Simulation summary

transition-state theory on r2SCAN+rVV10 run on single Cu adatom at a close-packed step on Cu(100) with Zn in every other edge site (remark: this method missed its lab check on barriers; the added element's arrangement is assumed) finished: rate per path of hopping along the step's foot (25 °C) = 580000 s⁻¹, rate per path of hopping along the step's foot (100 °C) = 1.4e+07 s⁻¹, rate per path of hopping along the step's foot (250 °C) = 4.9e+08 s⁻¹, rate per path of hopping along the step's foot (400 °C) = 3.6e+09 s⁻¹